First-principles data

formula  theory  remark  result
cubic NaBr (100) on top of cubic CaTe (100)  r²SCAN+rVV10  -  W_sep 0.240 J m-2; shortest film–substrate distance 3.23 Å; interface dipole potential step ΔV -0.565 eV
I4/mmm Pr2O2Te(101) on Fd-3m Ge(111)  r²SCAN+rVV10  -  W_sep 0.597 J m-2; shortest film–substrate distance 3.19 Å; interface dipole potential step ΔV -1.72 eV
hexagonal AlN (10-10) on top of rhombohedral Ga2O3 (10-11), coincidence cell 2  r²SCAN+rVV10  -  W_sep 2.57 J m-2; shortest film–substrate distance 1.76 Å; interface dipole potential step ΔV -0.914 eV
cubic Nb (100) on top of rhombohedral InF3 (11-20)  r²SCAN+rVV10  this method failed a lab check: work of separation  W_sep 2.84 J m-2